Simulation summary

- interstitial C defect in the near-interface region of a SiO₂/4H-SiC(112̄0) stack, 0.9 Å from interface 1 in the amorphous SiO₂ layer, with 1 C and 2 Si nearest neighbors at charge +2 versus 1 C and 2 Si at charge -2: HSE06 hybrid DFT (remark: one site in one model; its depth differs with its charge; this method missed its lab check) +2/+1 trap level above the valence band edge of 4H-SiC 0.15 eV, +2/+1 defect level measured down from the conduction-band bottom of 4H-SiC 2.98 eV, ε(+2/+1) − E_VBM, a-SiO₂ 2.54 eV, depth of the (+2/+1) defect level below the conduction band edge of amorphous SiO₂ 4.93 eV
- Pd₅InP [P4/mmm], cell and coordinates from the r²SCAN meta-GGA: DFT (PBEsol) product of bulk resistivity and electron mean free path for current along a, with constant mean free path 37.4 ×10⁻¹⁶ Ω m², ρ₀λ product along c (constant mean free path approximation) 21.9 ×10⁻¹⁶ Ω m², ratio λ/⟨σ⟩ of mean free path to direction-averaged conductivity (constant λ) 30.2 ×10⁻¹⁶ Ω m²
- ZnTe [F4̄3m], slip by 1/6[11-2] on (111), glide set, p = 10×10²⁰ cm⁻³: HSE06 on r²SCAN geometries (remark: not checked against measurements) γ_usf with in-plane atomic positions held fixed and relaxation along the plane normal 485 mJ/m², GSFE at full slip (normal relaxation only) 13.6 mJ/m²
- Br adlayer on the Mo(110) surface, slab cell with a surface area of 1.12 nm²: rev-vdW-DF2 (remark: at best metastable in rev-vdW-DF2; a forced packing, past saturation) φ (coverage 12.5 nm⁻²) 5.42 eV, Δq_Bader per adsorbate (mean, negative for electron gain) at 12.5 nm⁻² -0.38 e
- gaseous AlH2(NMe3)⁻, singlet, anion of: dihydrido(trimethylamine)aluminium: ωB97X-D3(BJ) centre-to-ligand Al–H distance 1.703 Å, interatomic distance d(Al-N) 2.301 Å, θ_H-Al-H 97 deg, bond angle ∠(H–Al–N) 86 deg
- VAl3 [I4/mmm], cleavage on the (001) plane, D022 structure, cut between atomic planes 2.06 Å apart, with Al outermost on one side and V and Al on the other: r2SCAN meta-GGA areal density of broken bonds 57.1 per nm², longitudinal stiffness coefficient C_nnnn along the plane normal n 287 GPa
- gas-phase dissociation CoCp2 → CoCp + Cp: B2GP-PLYP-D3(BJ)//ωB97X-D3(BJ) (remark: not checked against measurements; a ground state's spin is unsure) bond dissociation energy at 0 K 3.66 eV
- single Ag atom on suspended h-BN monolayer with a tetravacancy centred on one N whose 6 edge atoms are each terminated by one H, at its landing site: r²SCAN+rVV10 q_Bader(Ag) 0.02 e, μ_Ag (Hirshfeld) 0.78 μB, M_tot 1 μB, nearest-neighbour Ag–B distance 2.75 Å
- substrate-free HfO₂ film with a thickness of 16 cation layers, cut parallel to the (011) plane of the polar Pca21 crystal, polar axis ∥ c, adsorbate-free, P+ and P− faces refer to the as-cut slab: r²SCAN+rVV10 (remark: not checked against measurements; the film left that phase as it relaxed, and what it became depends on the search; the phase may yet survive in DFT; a lower form may have been missed) mean bond distance from O to its 3 nearest-neighbor cations at the surface the polarization points away from 2.14 Å, mean Bader charge on O atoms coordinated to 3 cations on the negatively poled surface -1.31 e
- isolated neutral Br–Zr atom pair, lowest-lying electronic state obtained: scalar-relativistic r²SCAN HOMO energy at 2.2 Å -3.75 eV
- ZrO₂ (polar orthorhombic, Pca2_1) co-doped with Al on 6.25% and Sc on 6.25% of cation sites, with charge-compensating vacancies on 3.12% of the O sublattice, σ = 0, single SQS configuration, Zr₂₈Al₂Sc₂O₆₂: r2SCAN meta-GGA (remark: not checked against measurements; the polar phase is strongly distorted; a more distorted form of the stress-free polar phase is lower) Hill average of the bulk modulus, K_H 182 GPa, arithmetic mean of the Voigt and Reuss shear moduli 80 GPa
- hydrogen-terminated silicon (110) with one Si-H bond per top-layer atom, etch step (*Si)(*SiH)SiF2 + HCl(g) → (*SiH)SiClF2 + *SiH (HCl breaking the Si-Si back bond; once the site has reacted with 1 HF), A_cell = 1.25 nm²: HSE06-D3(BJ)//r²SCAN+rVV10 (remark: not checked against measurements) energy of adsorption before reaction (negative = favourable) -0.24 eV, energy of the product state with respect to the non-interacting reactants -1.38 eV